Simulation summary

Crystal  Symmetry  Case  Method  Theoretical E<sub>gap</sub> [eV]  expt.
cubic La<sub>2</sub>AgPb intermetallic  Fm-3m  -  hybrid DFT (HSE06)  0.00  -
tetragonal Y<sub>2</sub>ScGaC (yttrium scandium gallium carbide)  P4/mmm  -  hybrid DFT (HSE06)  0.00  -
tetragonal SrCaF<sub>4</sub> (strontium calcium fluoride)  P4/nmm  4/4 superlattice  hybrid DFT (HSE06)  8.96  -
In<sub>2</sub>SeS  -  2D sheet, two stacked monolayers, same orientation, sulfur over hollow sites  HSE06@PBE  1.88  -
orthorhombic Mg<sub>2</sub>Zn<sub>2</sub>SSe<sub>3</sub>  Fmm2  3/3 superlattice  hybrid DFT (HSE06)  2.99  -
rhombohedral Ti<sub>2</sub>Ru<sub>3</sub>BiSb (titanium ruthenium bismuth antimonide)  R3m  1/1 superlattice  hybrid DFT (HSE06)  1.05  -
wurtzite SiC  -  -  rMGGAC  2.95  band gap 3.3 eV (2H, indirect)
cubic TiCr<sub>2</sub> intermetallic  Fd-3m  -  HISS  0.00  -
AlGaN2  P3m1  1 + 1 superlattice  DD-RSH-CAM  4.91  -
orthorhombic SrCaCo<sub>4</sub>Ga<sub>4</sub> intermetallic  F222  1/1 superlattice  WC  0.00  -
orthorhombic Ta<sub>2</sub>Mo<sub>2</sub>CoIrRh<sub>2</sub>  Pmmm  1/1 superlattice  r2SCAN+rVV10  0.00  -
triclinic La<sub>2</sub>AgAuO<sub>4</sub> (lanthanum silver gold oxide)  P-1  1/1 superlattice  DD-RSH-CAM  3.82  -